Calculated properties

Within DD-RSH-CAM with spin-orbit coupling, NaLaTi2O6 (Pmn21) is found to have a computed band gap of 4.6 eV. A neutral O vacancy in NaLiBe3O4 (I41/a) (O-rich) was studied in r2SCAN, where its formation energy equals 7.3 eV. Ac2 S2 Te1 (P3̄m1) was studied in r2SCAN+rVV10, where its bulk modulus equals 55 GPa. Al1 Bi1 Ir1 Na1 Ru2 Ti3 (I4̄m2) was studied in PBEsol, where its density equals 8.31 g/cm³, its energy above competing phases equals 60 meV/atom and its states at Fermi level equals 0.50 per eV per atom. ordered Mg₀.₈Zn₀.₂O (I4/m) was studied in HSE06, where its formation energy equals -2.5 eV per atom. Within r2SCAN, As5 Fe4 Te3 (P1) is found to have a largest atomic moment of 1.09 μB, a magnetisation of 0.00 T and a lead of parallel spins over the best other order of -150 meV per magnetic atom. Cs1 H1 Se1 (Pnna) was studied in HSE06, where its formation energy equals -0.8 eV per atom. Experiment gives Cs1 H1 Se1 (Pm-3m) a formation enthalpy of -36.7 kcal/mol (298 K). Cu1 In1 Se2 (P2/m) was studied in r2SCAN+rVV10, where its density equals 5.90 g/cm³ and its cohesive energy equals 3.48 eV/atom. Experimentally, Cu1 In1 Se2 (I-42d) has a cohesive energy of 3.239 eV per atom (heat of atomization). Experimentally, Cu1 In1 Se2 (chalcopyrite, I-42d) has a density of 5.77 g/cm³. Cl3 Tl1 (Pnnm) was studied in r2SCAN+rVV10, where its shear modulus equals 11 GPa and its Young's modulus equals 30 GPa. TlSc3S5 (P21/m) was studied in r2SCAN+rVV10, where its computed band gap equals 1.5 eV. Within r2SCAN, BaReO4 (Cmcm) is found to have a formation energy of -2.3 eV per atom. Within r2SCAN, Al1 Ni5 Pb2 (I4/mmm) is found to have a volume of 16 Å³ per atom. LaTh2Ru3 (Pmmn) was studied in r2SCAN, where its computed band gap equals 0.0 eV. CaMo3Se4 (P-1) was studied in r2SCAN, where its formation energy equals -1.0 eV per atom. Within HSE06, Sb2 Si1 Zn1 (I4̄2d) is found to have a formation energy of 0.0 eV per atom. Within r2SCAN+rVV10, F1 O5 S1 Sb1 (P2₁/c) is found to have an electrons' distance to the next band at their edge of 0.79 eV, a holes' least distance to the next band, among the states near their edge of 0.00 eV, a hole mass in the lightest direction of 3.47 mₑ, a hole mass in the heaviest direction of 12.2 mₑ, a distance from the holes' edge to the other spin's of 0.00 eV and a holes' distance to the next band at their edge of 0.14 eV.